Computed values

The reaction BuSH → SH* + C4H9* (BuSH = butanethiol) on clean Ta(110) (lateral cell area: 1.23 nm²) was studied in r²SCAN+rVV10, where its C-S distance at the transition state (a bond that the reaction breaks) equals 2.20 Å and its lower bound on the transition state's imaginary frequency equals 243 cm-1.